AgRhSe2 (R3m)
functional: DFT-PBEsol
volume per atom: 20.2 Å^3/atom